- Ge2SeTe (space group P2_1/m, no. 11), applied [100]–[010] shear of +2.25%: GW (G0W0 from PBE) (remark: doubtful: the step to a band edge, which was taken from another method's bands, may not hold here) calculated lowest direct bandgap 0.422 eV
- PbSn2Mg2Te5 (space group I4mm, no. 107), +3% uniaxial strain parallel to [110]: M06-SX calculated lowest direct bandgap 1.031 eV
- InAl5SbAs5 (space group P3m1, no. 156), P = 4 GPa: hybrid DFT (HSE06) calculated lowest direct bandgap 1.442 eV, median energy of optical transitions 5.234 eV
- CsKInBi (space group R3m, no. 160): hybrid DFT (HSE06) calculated lowest direct bandgap 0.948 eV, harmonic average of the effective mass of holes over crystal directions 0.575 m₀
- Pb2Hf2ZrO8 (space group C2/m, no. 12): PBE0 calculated lowest direct bandgap 5.474 eV
- Na2YLaO4 (space group P2/m, no. 10): DD-PBE0 calculated lowest direct bandgap 6.574 eV
- NaMg2AlSeS3 (space group Cm, no. 8), (010) plane strained biaxially by -1%: DFT (PBEsol) calculated lowest direct bandgap 3.027 eV
- C13H11Br2N2Sb (space group Cm, no. 8), (001) plane strained biaxially by +1.6%: GW (G0W0 from r2SCAN) calculated lowest direct bandgap 4.324 eV